Simulation summary

Within PBE0@PBE, the (11-20) surface of PbCdSSe (R3m) (8.5 Å film) is found to have a CBM depth below vacuum of 3.05 eV. Within GGA-PBEsol, a (110)-oriented surface of zinc-blende Si0.5Ge0.5 (H-terminated 9.8 Å slab) is found to have a CBM depth below vacuum of 3.49 eV. A (11-20)-oriented surface of ordered SnS0.5Se0.5 (R-3m) (4.2 Å thick film) was studied in GGA-PBE, where its CBM depth below vacuum equals 3.55 eV. The (010) surface of β-PtI2 (P21/c) (8.5 Å film) was studied in GGA-PBE, where its CBM depth below vacuum equals 4.88 eV. Within GGA-PBE, a (11-20)-oriented surface of AsBi (R3m) (4.2 Å thick film) is found to have a CBM depth below vacuum of 4.21 eV. A 2D form of Mo3Se5Te (Cm) (thickness of 2 layers) was studied in r²SCAN (remark: doubtful), where its CBM depth below vacuum equals 3.77 eV. A 2D form of 1T-Se2Sn (thickness of 5 layers) was studied in PBE+D3, where its CBM depth below vacuum equals 5.30 eV. Measurements on Se2Sn (P-3m1) find an electron affinity of 5.18 eV (n-type). A (11-20)-oriented surface of GePt2SiTi2 (R3m) (8.3 Å thick film) was studied in AM05, where its CBM depth below vacuum equals 3.76 eV. Within GGA-PBE, a 2D form of Bi3SbSe3Te3 is found to have a CBM depth below vacuum of 4.85 eV. A (010)-oriented surface of GaInS3 (Cm) (3.8 Å thick film) was studied in PBE+D3, where its CBM depth below vacuum equals 3.98 eV. A (11-20)-oriented surface of CuPt-ordered In0.5Ga0.5Sb (9.1 Å thick film) was studied in PBE+D3(BJ), where its CBM depth below vacuum equals 3.90 eV. The (010) surface of CdHgZnTe3 (Imm2) (4.5 Å film) was studied in HSE06@PBE, where its CBM depth below vacuum equals 3.32 eV.